DFT results

| Formula | Symmetry | Case | Method | Remark | Result |
|---|---|---|---|---|---|
| In3GaAs3Sb | Amm2 | - | M08-HX | doubtful: differences from other cells or methods may come from unequal k-meshes, smearings or other settings | calculated smallest direct gap 2.768 eV |
| Ta2V3W | No. 166 | -1% biaxial strain in the (11-20) plane | DFT-PBEsol | - | volume 15.1 Å³ per atom |
| Lu6TaO12 | R-3 | -3% biaxial strain in the (0001) plane, other dimensions held | PET-OMat-S (machine-learned potential) | - | energy relative to the unstrained cell 30.48 meV/atom; mean in-plane stress, positive in tension -13.77 GPa |
| Sn7Pb7Si2 | No. 156 | - | LAK | doubtful: it includes the strain energy of another functional's geometry | energy of formation 0.23 eV per atom |
| CsRbSn2O3 | No. 166 | +3.6% shear strain between [1-100] and [0001] | DFT-r2SCAN | - | mean electron mass 0.32 electron masses |
| HgZn4Se2Te3 | No. 160 | - | DFT-r2SCAN | - | energy of formation -0.53 eV per atom |
| Cs2InBiI6 | No. 225 | -3% biaxial strain in the (111) plane | GW (G0W0@r2SCAN) | - | calculated band gap 1.30 eV |
| Hf4S4Se3Te | P3m1 | - | r2SCAN+D3(BJ) | - | volume 24.2 Å³ per atom |